First-principles data

Task: estimate the DFT-HSE06 result for rhombohedral Al5P2As2Sb (space group #160).
Answer: computed electronic band gap 0.91 eV

Task: estimate the MACE-MPA-0 (machine-learned potential) result for orthorhombic GeSe2 (space group #60) (remark: doubtful: it relaxed to a cell whose proportions differ from the given one's by over 8%).
Answer: highest Γ-point phonon frequency of the simulation cell 202.7 cm^-1